Simulation summary

[r2SCAN with HSE06 band edges] LN-type ZnSnO₃, lithium atom occupying a zinc lattice site: unpaired electrons (charge +1) = 0.00, unpaired electrons (charge 0) = 1, unpaired electrons (charge -1) = 0.00
[DFT-HSE06] Cd₂SnGeP₄(101) surface (I4̄, tetragonal), terminated by half a plane of P over Cd, from the bulk band edges: ionization energy = 5.65 eV
[r2SCAN with HSE06 band edges] SrCuScS₃ (Cmcm, orthorhombic), antisite copper on the scandium sublattice (remark: further charges may be stable): transition level above valence band (0/-1) = 0.00 eV, transition level below conduction band (0/-1) = 1.89 eV, transition level above valence band (-1/-2) = 0.78 eV, transition level below conduction band (-1/-2) = 1.11 eV
[r2SCAN+U+rVV10] C₆H₁₂N₂NiO₆(001) surface (P2₁, monoclinic), terminated by H over OH₂ (out of CONH₃), C (out of CH), COH, H (out of CH), CNH (out of CONH₃) and O, from the bulk band edges: ionization energy = 4.97 eV
[r2SCAN+rVV10] MnInAlTe₄(100) surface (I4̄, tetragonal), terminated by half a plane of Te over MnInAl: filled surface states above valence top = 0.52 eV, tensile surface stress averaged over directions = 0.0 N/m
[r2SCAN+rVV10] BiIn₃S₆ (P2₁/m, monoclinic): energy above hull = 25 meV/atom, cohesive energy = 3.57 eV/atom, density = 5.37 g/cm³, formation energy with spin-orbit coupling = -0.639 eV/atom
[DFT-r2SCAN] hexagonal La₂O₃ (P3̄m1, trigonal), complex formed by a hafnium atom occupying a lanthanum lattice site and a missing lanthanum atom: binding energy (positive if they attract) (Hf_La(+1) + v_La(-3) → Hf_La–v_La(-2)) = 0.75 eV
[DFT-HSE06] SrCaTeSe (R3m, rhombohedral), nitrogen atom occupying a tellurium lattice site (remark: further charges may be stable): transition level above valence band (0/-1) = 0.55 eV, transition level below conduction band (0/-1) = 1.86 eV